Simulation summary

Calculations on indium(II) selenide (I4/mcm, No. 140) (lattice fixed to that of InTe) with PBE yield a calculated band gap of 0.25 eV. In experiments on unstrained InSe (hexagonal), the band gap is 1.32 eV (30 K).
With r2SCAN, we obtain for NbN (I41md) (-2.25% biaxial strain in the (001) plane) (remark: without LO-TO splitting) a highest phonon wavenumber at q = 0 (without LO–TO splitting) of 599 cm^-1.
Calculations on Hg2ZnTe3 (C2, No. 5) ((100) in-plane biaxial strain of +1%) with PBEsol (remark: without LO-TO splitting) yield a highest phonon wavenumber at q = 0 (without LO–TO splitting) of 195 cm^-1.
Calculations on w-aluminium nitride (+2.4% biaxial strain parallel to (11-20), zero out-of-plane strain) with PBEsol yield an avg. NN distance rNN of 1.917 Å, a minimum first-shell distance around Al of 1.917 Å and a largest Al–ligand distance in the first coordination shell of 1.938 Å.